compound & symmetry & method & calculated band gap [eV] \\
\hline
AgPtH₂Cl₈ & C2/m, No. 12 & hybrid DFT (HSE06) & 1.13 \\
K₅TlF₈ & I4̄, No. 82 & DFT (r2SCAN) & 3.68 \\
TlCuSbS₃ & Cmcm, No. 63 & hybrid DFT (HSE06) & 0.00 \\
FeRh₅Zn₂B₂ & P4/mbm, No. 127 & DFT (r2SCAN) & 0.00 \\